DFT results

H-terminated Si(001)-(2×1), reaction CH3(g) + H* → CH4(g) (abstraction by a radical) at a surface Ge atom next to Ge, 2.36 nm² cell by r²SCAN+rVV10 => change in outward dipole moment per cell from the initial surface to the transition state 0.07 e Å, Hirshfeld net atomic charge of the reacting germanium in the activated complex 0.05 e, Hirshfeld net atomic charge of the reacting hydrogen in the activated complex -0.05 e, Hirshfeld net atomic charge of the reacting carbon in the activated complex -0.10 e, reaction-induced change in the cell's outward surface dipole, with any gaseous byproduct removed, relative to the surface before the step -0.01 e Å
GaN(10-10) with each surface Ga terminated by one F and each surface N by one H, etch step *GaF + *NH + HF(g) → *GaF-F + *NH-H (HF splitting its H-F bond over GaF and NH), 0.99 nm² cell by r²SCAN+rVV10 => change in outward dipole moment per cell from the initial surface to the adsorbed products -0.14 e Å
amorphous SiO2 with 4.1 F per nm², etch step (*O)SiF3 + HF(g) + H2O(g) → *OH + H2O(g) + SiF4(g) (HF breaking the last Si-O back bond, with H2O as the proton's relay; once the site has reacted with 2 HF), at the Si that starts bonded to F at 1.56, F at 1.57, F at 1.57 and O at 1.60 Å, whose 1.60 Å bond breaks, 1.45 nm² cell by r²SCAN+rVV10 (remark: one patch of a glass that a learned potential made; one site of one small amorphous model; the surface is metastable, as it has a lower form) => Δμ per cell along the outward normal (final minus initial surface, any gaseous product removed) -0.15 e Å
F-terminated Si(110) (one F per surface Si atom), etch step F2(g) → F (on the site's own Si and its neighbour Si) + F (on the site's own Si), with the surface's Si-Si parted (the first reaction of F2 near the Si-Si back bond of (*Si)(*SiF)SiF2; once the site has reacted with 1 F2), 1.25 nm² cell by r²SCAN+rVV10 => change in outward dipole moment per cell from the initial surface to the transition state -0.04 e Å, Hirshfeld (stockholder) charge of the reacting silicon atom in the activated complex 0.30 e, change in outward dipole moment per cell from the initial surface to the adsorbed products -0.08 e Å
β-Si3N4(0001) (NH2: 6.0/nm², NH: 6.0/nm²), reaction Al-N-H* + SiH2I2 → Al-N-SiH2I* + HI (next cycle's ligand exchange; following N-H* + AlMe3 → N-AlMe2* + CH4 and then N-AlMe2* + NH3 → N-AlMe(NH2)* + CH4 and then N-AlMe(NH2)* + NH3 → N-Al(NH2)2* + CH4; the grafted Al is bonded to one N and two NH2 of the surface), 1.50 nm² cell by r²SCAN+rVV10 => reaction-induced change in the cell's outward surface dipole, with any gaseous byproduct removed, relative to the surface before the step -0.53 e Å
Ge(100)-(2×1), with one F on each dimer atom, etch step (*Ge)2(*GeF)GeF + MeOH(g) → (*Ge)2(*GeF)Ge(OCH3) + HF(g) (MeOH replacing F), 1.28 nm² cell by r²SCAN+rVV10 => change in outward dipole moment per cell from the initial surface to the transition state 0.70 e Å, Hirshfeld (stockholder) charge of the reacting germanium atom in the activated complex 0.21 e, Hirshfeld (stockholder) charge of the reacting fluorine atom in the activated complex -0.29 e, Hirshfeld (stockholder) charge of the reacting oxygen atom in the activated complex -0.11 e, Hirshfeld (stockholder) charge of the reacting hydrogen atom in the activated complex 0.14 e, Δμ per cell along the outward normal (final minus initial surface, any gaseous product removed) 0.37 e Å
(110)-oriented GaP surface, otherwise free of adsorbates, reaction H2(g) + Cl* → H* + HCl(g) (exchange with a surface group; the molecule's H atom bonds to the surface group's Cl atom, and the rest of the molecule stays on the surface) at a surface Ga atom, a neighbouring P bears H, 1.25 nm² cell by r²SCAN+rVV10 (remark: the saddle covers only part of the step) => change in outward dipole moment per cell from the initial surface to the transition state 0.10 e Å